Computed values

BaSrLa2Se6 (space group Cm) was studied in optB88-vdW (remark: doubtful), where its hole effective mass (harmonic mean over directions) equals 1.089 m_0.

Within HSE06 hybrid DFT, Zn2HgO3 (space group R-3m) is found to have a theoretical smallest direct gap of 2.249 eV.